Calculated properties

According to DFT (PBEsol), Y2RuFeSi2 in P-4m2 has a near-Fermi-level density of states (DOS, window half-width ≈ 0.2 eV) of 0.833 states/eV per atom. According to rev-vdW-DF2, MoSbS₃ in P3m1 has a near-Fermi-level density of states (DOS, window half-width ≈ 0.2 eV) of 0.511 states/eV per atom. At the DFT (PBEsol) level, LaTiAl₄ in P6/mmm (uniaxial ε_[112̄0] = +4.5%, ε⊥ = 0) shows a near-Fermi-level density of states (DOS, window half-width ≈ 0.2 eV) of 0.697 states/eV per atom, a strain energy Es of 19.20 meV per atom and a longitudinal stress in uniaxial tension (+) or compression (−) of 6.560 GPa. At the TPSS level, MoW3 in Fm-3m (remark: doubtful: the k-mesh, or the interpolation on it, may be too coarse) shows a near-Fermi-level density of states (DOS, window half-width ≈ 0.2 eV) of 0.501 states/eV per atom and an average Fermi velocity of 5.301 10⁵ m/s. At the DFT (PBEsol) level, Ti₂WGe₆ in C222 shows a near-Fermi-level density of states (DOS, window half-width ≈ 0.2 eV) of 0.316 states/eV per atom. According to DFT (PBEsol), FeCo₂Si₆ in P3̄m1 has a near-Fermi-level density of states (DOS, window half-width ≈ 0.2 eV) of 0.520 states/eV per atom. According to DFT-LDA, Pd (uniaxial strain ε = -0.5% along [111]) has a near-Fermi-level density of states (DOS, window half-width ≈ 0.2 eV) of 2.140 states/eV per atom and an average Fermi velocity of 2.986 10⁵ m/s. According to DFT (PBEsol), rock-salt CdTe in Fm-3m has a near-Fermi-level density of states (DOS, window half-width ≈ 0.2 eV) of 0.437 states/eV per atom and an average Fermi velocity of 5.815 10⁵ m/s. According to DFT (PBEsol), PtPdSi in P3m1 (sheared by +3% between the [11̄00] and [0001] axes) has a near-Fermi-level density of states (DOS, window half-width ≈ 0.2 eV) of 0.281 states/eV per atom. According to RPBE, FeCoNi in P3m1 (sheared by +2.4% between the [0001] and [11̄00] axes) has a near-Fermi-level density of states (DOS, window half-width ≈ 0.2 eV) of 1.193 states/eV per atom, an average Fermi velocity of 2.493 10⁵ m/s, a DOS spin polarization near EF of -72.73 % and a maximum atom-resolved spin moment of 2.565 μ_B. According to r2SCAN meta-GGA, CaPd₂As₂ in I4/mmm has a near-Fermi-level density of states (DOS, window half-width ≈ 0.2 eV) of 0.350 states/eV per atom. According to DFT (PBEsol), LaNiSi in I4₁md has a near-Fermi-level density of states (DOS, window half-width ≈ 0.2 eV) of 0.773 states/eV per atom.